{"formula": "amorphous InGaZnO4 quenched at 270 K/ps", "case": "O atom (bonded to 2 Ga and 2 Zn; 3.21 Å from the defect) at an O vacancy holding one H (charge +1; as H on metal; the missing O was bonded to 2 In and 2 Zn; nearest metals Zn at 1.8 Å, Zn at 1.8 Å, In at 2.6 Å, In at 2.7 Å and Ga at 2.8 Å)", "xc": "HSE06 on r2SCAN geometries", "remark": "such values missed their lab check; a learned potential made the glass", "¹⁷O quadrupolar coupling constant C_Q [MHz]": -2.37}